First-principles data

rhombohedral BaCa3Sr4Cd8 in R3m / DFT-HSE06 / formation energy per atom: -0.21 eV/atom
rhombohedral ordered InP0.75As0.25 in R3m / DFT-HSE06 / formation energy per atom: -0.34 eV/atom
La2Pd6B in R-3m / DFT-HSE06 (remark: doubtful: it includes the strain energy of another functional's geometry) / formation energy per atom: -0.92 eV/atom
monoclinic MgPb7Se4S4 in Cm / DFT-PBEsol / formation energy per atom: -0.62 eV/atom
trigonal Mg2MnI6 in P-31m / PET-OMat-S (machine-learned potential) (remark: doubtful: it includes the strain energy of another functional's geometry) / formation energy per atom: -0.99 eV/atom
orthorhombic Au2GaSn2 in Cmc21 / DFT-PBEsol / formation energy per atom: -0.15 eV/atom
rhombohedral ordered Zr0.375Ti0.625N in R-3m / r2SCAN-L (remark: doubtful: it includes the strain energy of another functional's geometry) / formation energy per atom: -1.83 eV/atom
Mg3RuPd2InGe2 in Amm2 / SOGGA / formation energy per atom: -0.44 eV/atom
tetragonal ZrTa2WC4 in I-4m2 / DFT-HSE06 (remark: doubtful: it includes the strain energy of another functional's geometry) / formation energy per atom: -0.56 eV/atom
orthorhombic Hf3CSb in Cmcm / rev-vdW-DF2 (remark: doubtful: it includes the strain energy of another functional's geometry) / formation energy per atom: -0.75 eV/atom
HfSnS4 in Imma / DFT-r2SCAN / formation energy per atom: -1.10 eV/atom
orthorhombic Hf2Zr3Al in Amm2 / DFT-HSE06 (remark: doubtful: it includes the strain energy of another functional's geometry) / formation energy per atom: -0.14 eV/atom
Cu2MoSe4 in I-42m / r2SCAN+rVV10 / formation energy per atom: -0.39 eV/atom
orthorhombic SrSn2Te3 in Pmc21 / MACE-MPA-0 (machine-learned potential) / formation energy per atom: -0.72 eV/atom
tetragonal Co2NiAl3 in P4/mmm / DFT-r2SCAN / formation energy per atom: -0.57 eV/atom
monoclinic Sr6Se2TeS3 in Cm / DFT-r2SCAN / formation energy per atom: -2.35 eV/atom
Ca3ZnTa4N4O8 in P-42m / DFT-r2SCAN / formation energy per atom: -2.39 eV/atom
BaSr2Cu3As3 in R32 / rev-vdW-DF2 (remark: doubtful: it includes the strain energy of another functional's geometry) / formation energy per atom: -0.77 eV/atom
hexagonal HfWN2 in P-6 / DFT (LDA) (remark: doubtful: it includes the strain energy of another functional's geometry) / formation energy per atom: -1.63 eV/atom
orthorhombic Zr3Co4Si4 in Immm / DFT-PBEsol / formation energy per atom: -0.91 eV/atom
tetragonal MgCdZnHgS4 in I-4 / DFT-HSE06 / formation energy per atom: -0.86 eV/atom
orthorhombic Mg2Zn3Ga4 in Fmmm / DFT-HSE06 (remark: doubtful: it includes the strain energy of another functional's geometry) / formation energy per atom: -0.03 eV/atom
orthorhombic TaMoSi in Pnma / vdW-DF2 / formation energy per atom: -0.23 eV/atom
orthorhombic ZrNi5Pt3 in Imm2 / SevenNet-0 (machine-learned potential) / formation energy per atom: -0.34 eV/atom
Cd3S2Te in C2/c / WC (remark: doubtful: it includes the strain energy of another functional's geometry) / formation energy per atom: -0.41 eV/atom
trigonal Sr6Sn2O in P-3m1 / MS-PBEl (remark: doubtful: it includes the strain energy of another functional's geometry) / formation energy per atom: -0.93 eV/atom
tetragonal PtRh3Ni2Al6 in I4mm / DFT-r2SCAN / formation energy per atom: -0.96 eV/atom
monoclinic FePt3Au2 in C2/m / DFT-PBEsol / formation energy per atom: -0.02 eV/atom
orthorhombic WMoGeSi3 in Cmcm / DFT-HSE06 (remark: doubtful: it includes the strain energy of another functional's geometry) / formation energy per atom: -0.34 eV/atom
monoclinic Sr2Pd6Sn in C2/m / DFT-HSE06 / formation energy per atom: -0.72 eV/atom
tetragonal HfTi2V2N5 in I4/mmm / r2SCAN+SOC (remark: doubtful: it includes the strain energy of another functional's geometry) / formation energy per atom: -1.59 eV/atom
tetragonal CoGa2 in I4/mmm / DFT-PBEsol / formation energy per atom: -0.25 eV/atom